DFT results

Q: What does r²SCAN+rVV10 give for Im-3m W(111) on Pm-3m SrMg(111)?
A: The work of separation per unit area is 2.70 J m⁻², the smallest cross-interface atomic separation is 2.66 Å and the Φ(W) − Φ(SrMg) is 1.28 eV.

Q: What does r²SCAN+rVV10 give for a film of tetragonal WSi2(110) on trigonal La2O3(0001) (remark: this method failed a lab check: work of separation)?
A: The work of separation per unit area is 1.15 J m⁻².

Task: estimate the r²SCAN+rVV10 result for a film of trigonal TiS2(0001) on hexagonal MgTe(10-10).
Answer: work of separation per unit area 0.38 J m⁻², smallest cross-interface atomic separation 2.52 Å and dipole-induced potential shift at the interface 0.27 eV

Task: estimate the r²SCAN+rVV10 result for a film of orthorhombic As2O5(100) on orthorhombic V2MoO8(010).
Answer: work of separation per unit area 0.80 J m⁻², smallest cross-interface atomic separation 1.65 Å and dipole-induced potential shift at the interface -0.58 eV